| compound | system | method | work function [eV] |
|---|---|---|---|
| BaIr4In6 | (001)-oriented film, ≈10-Å-thick layer with the outermost In substituted by Ga, indices in the ordered crystal's lattice basis | r²SCAN | 3.85 |